Q: What does optB88-vdW//rev-vdW-DF2 give for MoO₂I₂* dissociation to MoOI₂* + O* at the (321) surface of molybdenum (remark: this method puts whole depositions too far uphill; a bond is so stretched that an adsorbate may be little more than its pieces)?
A: The reaction energy (each species adsorbed separately) is -0.67 eV.

Q: What does rev-vdW-DF2//r2SCAN+rVV10 give for the reaction [C5H7O2]* + MoF6 → F* + [C5H7O2]MoF5* at a full inhibitor layer of acetylacetone (enol) (bound by Hacac → C5H7O2* + H*; 0.7 per nm²) on amorphous SiO2 with 4.1 OH per nm² (1.45 nm² cell) (remark: not checked against measurements; a product has no bond to the surface, and might desorb; one patch of a glass that a learned potential made; other bonds change too; the slab has a lower form)?
A: The reaction energy (from the separated reactants to the adsorbed products) is -0.84 eV.

Q: What does optB88-vdW//rev-vdW-DF2 give for AlH(CH₃)₂* dissociation into AlH(CH₃)* and CH₃* on the Al/Ir-terminated IrAl(110) surface (remark: this method puts whole depositions too far uphill; a bond is so stretched that an adsorbate may be little more than its pieces)?
A: The reaction energy (each species adsorbed separately) is -0.26 eV.

Q: What does optB88-vdW//rev-vdW-DF2 give for the reaction CH3CH2CH3* → CH3CH2CH2* + H* on Ru(0001) (remark: not checked against measurements)?
A: The reaction energy (each species adsorbed separately) is -0.03 eV.

Task: estimate the rev-vdW-DF2 result for splitting of cyclo[CH(SiI₂)CHCHCHCH]* into cyclopentadienyl* and SiI₂* on CsCl-type RuSi(110) with mixed Ru/Si termination (remark: not checked against measurements).
Answer: reaction energy (each species adsorbed separately) 0.50 eV

Task: estimate the RPBE//rev-vdW-DF2 result for BH₂F* dissociation to BH₂* + F* at the (111) surface of rhodium (remark: not checked against measurements).
Answer: reaction energy (each species adsorbed separately) -0.09 eV

Q: What does r2SCAN+rVV10//rev-vdW-DF2 give for the reaction Al(CH3CH(CH2)CH3)3Cl* + RuCl3* → Al(CH3CH(CH2)CH3)2Cl* + Ru(CH3CH(CH2)CH3)Cl3* on Al-terminated RuAl(100) (remark: this method puts whole depositions too far uphill; a bond is so stretched that an adsorbate may be little more than its pieces)?
A: The reaction energy (each species adsorbed separately) is -1.10 eV.

Task: estimate the optB88-vdW//r2SCAN+rVV10 result for the reaction Mo(cht)(CO)3 → MoC10H8O3* (in which its C bonds to the surface's N; Mo(cht)(CO)3 = tricarbonyl(cycloheptatriene)molybdenum) on pristine (100) surface of TiN (1.16 nm² surface unit cell) (remark: not checked against measurements).
Answer: reaction energy (from the separated reactants to the adsorbed products) -1.35 eV

Q: What does optB88-vdW//rev-vdW-DF2 give for the reaction CH3NH* → CH3N* + H* on Si-terminated IrSi(011) (axes b < a < c) (remark: not checked against measurements)?
A: The reaction energy (each species adsorbed separately) is 1.04 eV.

Task: estimate the RPBE//rev-vdW-DF2 result for HfHNCl* → HfNCl* + H* on Hf/N-terminated HfN(100) (remark: this method puts whole depositions too far uphill; the program warned about an electronic state).
Answer: reaction energy (each species adsorbed separately) 0.58 eV

Q: What does r2SCAN+rVV10//rev-vdW-DF2 give for the reaction Ta(NH)F4* → Ta(NH)F3* + F* on N-terminated ε-TaN(10-11) (remark: this method puts whole depositions too far uphill)?
A: The reaction energy (each species adsorbed separately) is -1.14 eV.

Q: What does rev-vdW-DF2 give for CH₃CH₂CH₂CH₃* dissociation to CH₃CH₂CH₂CH₂* + H* at the (111) surface of nickel (remark: not checked against measurements)?
A: The reaction energy (each species adsorbed separately) is 0.09 eV.

Task: estimate the r2SCAN+rVV10//rev-vdW-DF2 result for SiClI* → SiCl* + I* on the Si-terminated CoSi₂(111) surface (remark: not checked against measurements).
Answer: reaction energy (each species adsorbed separately) -0.65 eV

Task: estimate the rev-vdW-DF2 result for the reaction Sc(CH3CH(CH2)CH3)Cp2* → ScCp2* + CH3CH(CH2)CH3* on Al/Sc-terminated Al3Sc(111) (remark: this method puts whole depositions too far uphill; a pose with a barely broken bond is lower).
Answer: reaction energy (each species adsorbed separately) -0.66 eV

Task: estimate the rev-vdW-DF2 on r2SCAN+rVV10 geometries result for the reaction Si-H + NH3 → Si-NH2 + H2 of one molecule with one Si-H bond in amorphous Si₃₆N₂₂C₂₈H₅₄ (SiCN:H, [H] = 39 at.%) (lowest located in a site search for this bond type) (remark: the same calculation in r2SCAN+rVV10 missed its lab check on reaction energies; the glass is a bond-switching model).
Answer: reaction energy (from the free gas and the empty glass, with the by-product removed to the gas, negative if favourable) -0.66 eV

Q: What does RPBE//rev-vdW-DF2 give for the conversion of adsorbed MoI₄ and adsorbed SiCl₃ into adsorbed MoI₃ and adsorbed SiCl₃I on Si-terminated Mo₃Si(110) (remark: this method puts whole depositions too far uphill; an adsorbed state has a lower form, perhaps behind a barrier)?
A: The reaction energy (each species adsorbed separately) is 0.40 eV.

Task: estimate the r2SCAN+rVV10 result for the reaction [S]* + Ta(NtBu)(NMe2)3 → NMe2* + [S]Ta(NtBu)(NMe2)2* (Ta(NtBu)(NMe2)3 = (tert-butylimido)tris(dimethylamido)tantalum) at a full inhibitor layer of butanethiol (bound by BuSH → C4H9* + S* + ½ H2; 2.7 per nm²) on bare tungsten(110) (1.48 nm² surface unit cell) (remark: not checked against measurements).
Answer: reaction energy (from the separated reactants to the adsorbed products) 0.27 eV

Task: estimate the r2SCAN+rVV10 result for the reaction [C6H5S]* + HfCl4 → Cl* + [C6H5S]HfCl3 at a full inhibitor layer of benzenethiol (bound by PhSH + OH* → C6H5S* + H2O; 4.2 per nm²) on non-crystalline HfO₂ with 6.7 surface OH groups per square nanometer (1.19 nm² surface unit cell) (remark: not checked against measurements; in the adsorbed product the ligand only bridges to the surface; one patch of a glass that a learned potential made; other bonds change too).
Answer: reaction energy (from the separated reactants to the adsorbed products) -0.71 eV

Q: What does optB88-vdW//rev-vdW-DF2 give for dissociation of adsorbed CH₃CHC into adsorbed CH₂CHC and an adsorbed H atom on Ni-terminated δ-Ni₂Si(100) (axes b < a < c) (remark: not checked against measurements)?
A: The reaction energy (each species adsorbed separately) is 0.34 eV.

Task: estimate the r2SCAN on r2SCAN+rVV10 geometries result for the reaction Si-H + H2O → Si-OH + H2 of one molecule with one Si-H bond in hydrogenated amorphous silicon carbide (SiC:H) with 42% H (modelled as Si40C44H60) (at one 1.49 Å bond picked for a low transition state, with the attacked Si bonded to H at 1.49, C at 1.85, C at 1.93 and C at 1.97 Å, and the leaving H to 1 Si) (remark: the same calculation in r2SCAN+rVV10 missed its lab check on reaction energies; the glass is a bond-switching model).
Answer: reaction energy (from the free gas and the empty glass, with the by-product removed to the gas, negative if favourable) -0.88 eV

Task: estimate the r2SCAN on r2SCAN+rVV10 geometries result for the reaction Si-C + NH3 → Si-NH2 + H-C of one molecule with one Si-C bond in amorphous silicon oxycarbide with 9% C and no H (modelled as Si42C10O64) (at one 2.05 Å bond picked for a low transition state, with the attacked Si bonded to 2 O and 2 C, and the leaving C to 4 Si at angles of 100°, 101° and 113° to the bond) (remark: the same calculation in r2SCAN+rVV10 missed its lab check on reaction energies; the glass is a bond-switching model).
Answer: reaction energy (from the free gas and the empty glass, negative if favourable) -0.19 eV

Q: What does rev-vdW-DF2//r2SCAN+rVV10 give for the reaction O-[C6H11]* + Ru(EtCp)2 → O-Ru(EtCp)* + [C6H11]EtCp (Ru(EtCp)2 = bis(ethylcyclopentadienyl)ruthenium) at a full inhibitor layer of 3-hexyne (bound by hexyne + H* → C6H11*; 3.0 per nm²), less one molecule per cell, on hydroxylated m-ZrO₂(1̄11) with 4.5 bridging OH/nm² (1.33 nm² surface unit cell) (remark: not checked against measurements; other bonds change too; the reference layer relaxed to a lower form; the separated products may be too high)?
A: The reaction energy (from the separated reactants to the separated products) is 1.21 eV.

Q: What does rev-vdW-DF2 give for the reaction CH* → C* + H* on Ir(111) (remark: not checked against measurements)?
A: The reaction energy (each species adsorbed separately) is 0.47 eV.

Q: What does rev-vdW-DF2//r2SCAN+rVV10 give for the reaction N-H* + HfCl4 → N-HfCl3* + HCl at a full inhibitor layer of butylamine (bound by BuNH2 → C4H11N*; 1.7 per nm²) on amorphous Si3N4 with 4.3 NH2 and 4.3 NH per nm² (1.16 nm² cell) (remark: not checked against measurements; its edge-sharing tetrahedra may be unusually reactive; one patch of a glass that a learned potential made; the slab has a lower form)?
A: The reaction energy (from the separated reactants to the separated products) is -1.01 eV.